First-principles data

| Formula | Symmetry | Case | measured | Theory | Remark | Result |
|---|---|---|---|---|---|---|
| Li2BaAs2 | I4/mmm, #139 | - | - | r²SCAN+rVV10 | - | density 4.60 g/cm³; energy above competing phases -38 meV/atom; cohesive energy 3.36 eV/atom |
| SrAg2Sn2 | I4/mmm, #139 | - | - | PBE | - | theoretical band gap 0.00 eV |
| V5Ge3C | P63/mcm | - | - | r2SCAN | - | largest atomic moment 0.87 μB; magnetisation 0.00 T; size of the spin polarisation at Fermi level 0.0 %; lead of parallel spins over the best other order -9 meV per magnetic atom |
| CdAlPS | Pmn2_1, #31 | - | - | r²SCANh | - | theoretical least direct gap 3.00 eV; density 3.75 g/cm³ |
| BaPbHgF6 | P3m1, #156 | - | - | HSE06 | - | theoretical band gap 3.62 eV |
| Ga2(PO4)F3 | R3, #146 | - | - | HSE06 | - | theoretical least direct gap 5.66 eV |
| TaFe3 | P-4m2 | - | - | r2SCAN | - | formation energy -0.06 eV per atom |
| K2NiF4-type Rb2NiF4 | - | - | - | r2SCAN | - | largest atomic moment 1.69 μB; magnetisation 0.00 T; lead of parallel spins over the best other order -70 meV per magnetic atom |
| ScUO4 | R-3m | - | - | PBEsol | - | formation energy -3.38 eV per atom |
| Fe2In3Ga3S12 | P6_3, #173 | - | - | r2SCAN | - | density 3.92 g/cm³; energy above competing phases 74 meV/atom; cohesive energy 3.68 eV/atom; states at Fermi level 0.02 per eV per atom |
| Ta5Ir2B13 | P-6m2 | - | - | PBE | - | theoretical band gap 0.00 eV |
| GdFe(NH2)6 | R-3, #148 | - | - | r²SCAN+rVV10 | - | magnetic moment 0.60 μB per atom |
| perovskite NaVF3 | - | - | - | PBE | - | formation energy -2.58 eV per atom |
| La2Pt2Sb | Cmmm, #65 | - | - | r2SCAN | - | magnetic moment 0.00 μB per atom |
| cubic double perovskite Sr2CrMoO6 | - | transition: Curie | - | PBE force theorem, mean field | - | mean-field Curie temperature by the force theorem 644 K |
| NaGd5S8 | I-4, #82 | - | - | PBE | - | magnetic moment 0.50 μB per atom |
| KCu3PdO6 | R-3m, #166 | - | - | r2SCAN | - | formation energy -0.82 eV per atom |
| ThBC8 | P-1, #2 | - | - | r²SCAN+rVV10 | - | density 5.35 g/cm³; energy above competing phases 140 meV/atom; cohesive energy 7.49 eV/atom; states at Fermi level 0.20 per eV per atom |
| Fe2Ga5 | P4/mbm | - | - | r2SCAN | - | magnetic moment 0.00 μB per atom |
| LaCo2Ga2 | I4/mmm, #139 | - | - | r2SCAN | - | formation energy -0.35 eV per atom |
| tin monotelluride (SnTe) | Pm-3m, #221 | - | SnTe (Fm-3m): density 6.45 g/cm³ (298 K), cohesive energy 568 kJ/mol, or 2.94 eV per atom (heats of formation) | r²SCAN+rVV10 | - | density 7.14 g/cm³; energy above competing phases 286 meV/atom; cohesive energy 2.98 eV/atom; states at Fermi level 0.70 per eV per atom |
| KB2AsO6 | P1, #1 | no spin | - | r2SCAN | - | formation energy -2.09 eV per atom |
| SrZnOsO5 | C2/c, #15 | - | - | r2SCAN | the magnetic order is undecided | largest atomic moment 0.86 μB; magnetisation 0.22 T; size of the spin polarisation at Fermi level 100 %; lead of parallel spins over the best other order 3.7 meV per magnetic atom |
| ScFeRh2 | P4/mmm, #123 | - | - | PBE | - | volume 15.2 Å³ per atom |